Computed values

formula; symmetry; theory; lattice constant a [Å]; lattice constant c [Å]; density [g/cm³]; mean distance to the nearest neighbour [Å]; shortest distance between two atoms [Å]
Ta3NbC2N2; P-6m2, hexagonal; r2SCAN; 2.993; 11.48; 12.82; 2.220; 2.206